First-principles data

Compound	Symmetry	Case	Method	Remark	Result
a single Rh adatom at an A step (with a square microfacet), with Cu in every second site of its edge, of Rh(111)	-	-	transition-state theory on PBEsol	the same calculation in r2SCAN+rVV10 missed its lab check on barriers; the added element's arrangement is assumed	rate constant k(25 °C) per path for descent of the step by hopping 9.9e-06 s⁻¹; rate constant k(100 °C) per path for descent of the step by hopping 0.029 s⁻¹; rate constant k(250 °C) per path for descent of the step by hopping 260 s⁻¹; rate constant k(400 °C) per path for descent of the step by hopping 41000 s⁻¹
one Ru-for-Si substitution 4.4 Å deep in tetragonal MoSi₂(112) with Si termination	-	optimized geometry has Ru off its nominal site	BEEF-vdW on rescaled rev-vdW-DF2 geometries	the same calculation in rev-vdW-DF2 missed its lab check on pure metals	energy to replace one silicon atom with ruthenium using the elemental solids as reservoirs 2.52 eV
polar orthorhombic (Pca21) ZrO2 with La on 6.25% of the cation sites and H on 3.12% of the anion sites	-	stress-free, one quasi-random Zr30La2O62H2 cell	r²SCAN+rVV10	not checked against measurements	average high-frequency dielectric constant ε∞ 5.05
amorphous HfO₂ film surface with an areal OH density of 6.7/nm²	-	(cyclopentadienyl)tris(dimethylamido)hafnium adsorbed on a full inhibitor layer of HCOOH (bound by HCOOH + OH* → CHO2* + H2O; 6.7 per nm²), less one molecule per cell,, 1.19 nm² supercell, gas pressure 10 Pa	transition-state theory on r²SCAN+rVV10	not checked against measurements; one patch of a glass that a learned potential made; with estimated vibrations	log10 of the equilibrium site occupancy (fraction of sites) by the intact molecule at 250 °C, neglecting reactions -6.0
non-crystalline AlN	-	reaction Al-N + H2 → Al-H + H-N of one molecule with one Al-N bond, at one 2.06 Å bond picked as typical, with the attacked Al bonded to 4 N, and the leaving N to 5 Al at angles of 90°, 96°, 110° and 154° to the bond	rev-vdW-DF2 on r²SCAN+rVV10 geometries	the same calculation in r2SCAN+rVV10 missed its lab check on reaction energies; a learned potential made the glass; other bonds change too; the search is unsure in glasses with a metal; the molecule falls apart with no barrier; includes a lasting rearrangement of the glass	reaction energy relative to the gas-phase molecule and the pristine glass (negative = exothermic) 1.59 eV
gaseous RuOF4⁻	-	doublet, anion of: tetrafluorooxoruthenium	PBE0-D3(BJ)//ωB97X-D3(BJ)	a ground state's spin is unsure	ΔEel(doublet → quartet) -0.02 eV
O vacancy near the interface of monoclinic HfO₂(001) on amorphous SiO₂	-	0.6 Å into the amorphous SiO2 from interface 1, total charge 0, reaction: the O vacancy + H2 → 2 H on its cations	r²SCAN + transition-state theory with a kT/h prefactor	one path at one site in one model; a lower spin state wasn't relaxed; not checked against measurements	log₁₀ of the forward reaction rate (s⁻¹) including zero-point energy at 125 °C 8.3; log₁₀ of the forward reaction rate (s⁻¹) including zero-point energy at 400 °C 10.4; log10 of the ZPE-corrected reverse rate constant in s⁻¹ at 125 °C -9.6; log10 of the ZPE-corrected reverse rate constant in s⁻¹ at 400 °C -0.2
amorphous SiO₂ at a free-OH density of 1.4 nm⁻²	-	ligand transfer O* + Hhfac → O-H* + hfac*, which hands hfac to a top Si atom (originally bonded to 4 O), lateral cell area of 1.45 nm²	rev-vdW-DF2//r²SCAN+rVV10	not checked against measurements; a higher saddle may lie on the way; one patch of a glass that a learned potential made; the barrier may be largely the molecule's release from another site; the site is in a strained three-membered ring; the surface is metastable, as it has a lower form	intrinsic barrier from the adsorbed state 0.99 eV; transition-state energy relative to the separated reactants 0.13 eV; max_(i<j) (Ej − Ei) along the reaction path 0.99 eV
diamond cubic Si	Fd-3m	Ge on Si's site next to a vacancy of Si, net spin 0 μB at charge +2 and 1 μB at charge +1	HISS	-	total mass-weighted distortion ΔQ (+2/+1) 1.53 amu^½ Å; largest shift in atomic position between the relaxed +2 and +1 charge states 0.12 Å
α-Al2O3	R-3c	Sn on Al's site, charge -1	r²SCAN	-	Sn self-force constant along the softest principal axis 11.5 eV/Å²; intermediate principal on-site spring constant k_mid of tin 20.8 eV/Å²; on-site IFC of Sn (stiffest axis) 20.8 eV/Å²
copper	Fm-3m, no. 225	N atom adsorption on the (111) surface, fcc-hollow adsorption of N midway between close-packed steps (type B, triangular microfacet), 3-fold coordinated by terrace Cu, N–N spacing 7.6 Å in the step direction, unreconstructed vicinal (332) with 11.7 Å terraces	GGA-PBEsol	converged only to about 0.04 eV	work function change relative to the clean surface 0.24 eV
O-deficient, Gd-doped monoclinic Hf₀.₅Zr₀.₅O₂ (P21/c), 6.25% of cation sites holding Gd and 1.56% of O sites empty for charge neutrality	-	fully relaxed, single Hf₁₅Zr₁₅Gd₂O₆₃ SQS	r²SCAN	not checked against measurements	energy above the polar orthorhombic phase (Pca2_1) -43.0 meV per formula unit
CCHC(O)CHCC* dissociation into CCCHCO* and CHC* on Mo(110)	-	-	harmonic transition-state theory on RPBE//rev-vdW-DF2	-	log10(kf/s⁻¹) at 200 °C 2.2; log10(kf/s⁻¹) at 300 °C 4.1; log10(kf/s⁻¹) at 400 °C 5.5; log10 of the reverse reaction rate per site in s⁻¹ at unit coverages and 300 °C -1.5
intermediate formed when Al(CH₃)₂Cl undergoes gas-phase ligand exchange with Al(C₂H₅)₃ to yield Al(C₂H₅)(CH₃)Cl and Al(C₂H₅)₂(CH₃)	-	singlet state, old and new bonds both present	r²SCAN-D4//ωB97X-D3(BJ)	not checked against measurements	H_rel (298 K, separated reactants as zero) -97.9 kJ mol⁻¹
(111)-oriented CaF₂ surface	-	reaction Ca* + 2 F* + Hacac(g) → Ca vacancy + CaF(acac)(g) + HF(g) at a top Ca atom (originally bonded to 7 F), lateral cell area of 1.52 nm²	ωB97M-V//r²SCAN+rVV10	r2SCAN+rVV10 missed its lab check on which materials etch	overall energy of reaction per atom etched 5.95 eV
gas-phase reaction Mn(MeCp)(CO)3 → Mn(CO)3 + MeCp	-	-	r²SCAN-D4//PBE0-D3(BJ)	not checked against measurements; a ground state's spin is unsure	reaction enthalpy for bond cleavage at 298 K 467.8 kJ mol⁻¹
the aqueous cleavage of the Ge-Si bond of Ge(OSiH3)2(SiH3)-SiH3 (a cluster model of SiGe under its native oxide) by F⁻	-	3 further explicit waters, etchant at 1 mol/L, associative path	LC-ωPBE-D3(BJ)/SMD//B3LYP-D4	this method missed its lab check	free energy of the pre-reaction complex with respect to the isolated reactants at 25 °C 16.7 kJ mol⁻¹; Gibbs free energy of the first intermediate (adduct) relative to the separated reactants at 25 °C 26.5 kJ mol⁻¹; Gibbs energy of the second transition state relative to the separated reactants (Ge-O forms and Ge-Si breaks, 25 °C) 152.0 kJ/mol; Gibbs free energy of the second intermediate (bond cleaved, new group on the central atom) relative to the separated reactants at 25 °C 147.4 kJ mol⁻¹; Gibbs free energy of the product complex relative to the separated reactants at 25 °C -1.6 kJ mol⁻¹
tetragonal SrTiO3	I4/mcm	Al on Ti's site, charge +1, spin 1, about C1 symmetry	DD-PBE0 on HSE06 geometries	some of the distortion may be the host's own	integrated spin density summed over all Al sites -0.02 electrons; integrated spin density summed over all O sites 2.13 electrons; integrated spin density summed over all Sr sites -0.02 electrons; integrated spin density summed over all Ti sites -0.09 electrons
3C-silicon carbide	-	point defect Ge_Si, charge-neutral	PBEsol (partly with r²SCAN force constants) + T-matrix	not checked against measurements	frequency of resonant phonon scattering 6.0 THz
polar orthorhombic (Pca21) Hf0.5Zr0.5O2 with Ca on 3.12% of the cation sites and compensating vacancies on 1.56% of the O sites	-	(111) film at -1% biaxial strain, one quasi-random Zr16Hf15CaO63 cell	r²SCAN+rVV10	-	mean Bader charge on Ca atoms 1.58 e; mean Bader charge on Hf atoms 2.73 e; mean Bader charge on Zr atoms 2.69 e; mean Bader charge on O atoms -1.36 e
Sr(Hf) substitutional point defect at the 180° domain wall with (100) wall plane in FE orthorhombic Pca2_1 HfO₂	-	tetragonal mode in phase across the wall, in-register polar layers, -2 charge state, defect position (0, 0, 0) in nonpolar parent cell units, one defect every 51 Å² of wall, non-crossing wall motion (O within its cation tetrahedron)	r²SCAN+rVV10	not checked against measurements; the fixed cell favours places midway through a step; depends on the cell's width; uncorrected for its images' field, which can attract the wall	activation energy for the domain wall to step through the defect (easier direction) 0.005 eV; energy barrier for the DW to step through the point defect, hard direction of motion 0.005 eV; Ea for domain-wall motion past the defect (overall, easy direction) 0.491 eV; overall energy barrier for the domain wall to pass the defect, harder direction 0.500 eV
the aqueous oxidation of the Ga-Sb bond of GaCl2(H2O)-SbH2 (a cluster model of GaSb) by H2O2	-	3 further explicit waters, etchant at 1 mol/L, multistep oxidation	ωB97M-V/SMD//B3LYP-D4	this method missed its lab check; includes the metal's uptake of water; the metal may hold too few waters	electronic complexation energy (reactant complex minus separated reactants) -52.7 kJ mol⁻¹; electronic energy of the intermediate relative to the separated reactants (with the bond whole and no new group other than water on the metal after the oxidant has split) -326.3 kJ/mol; electronic energy of the second transition state relative to the separated reactants (Ga-O forms and Ga-Sb breaks) -310.6 kJ/mol; electronic energy of the post-reactive complex measured from the reactants at infinite separation -395.1 kJ mol⁻¹
IGZO	P2/m, no. 10	point defect Nᵢ, Ga and Zn ordered in rows, charge +2, spin 1/2, about Cs symmetry, nucleus: Zn with 3 O at 1.94 to 1.96 Å, 2.99 Å from the atom with the most spin, mean of 2 alike	PBEsol on HSE06 geometries	-	⁶⁷Zn quadrupolar coupling constant CQ 36.2 MHz; Voronoi atomic spin population ρ 0.007 electrons
Sn-alloyed BaTiO₃ perovskite with 5 Sn on the Ti sublattice per 8 formula units	-	one quasi-random cell, stress-free, space group Amm2, pseudocubic axes a ≤ b ≤ c, single domain at 0 K and fixed strain	DFT-LDA	the same calculation in r2SCAN+rVV10 missed its lab check	smallest principal component of the static permittivity tensor 25.3; second-largest eigenvalue of the total (electronic + ionic) dielectric tensor 27.3; static relative permittivity εr (maximum principal value) 27.9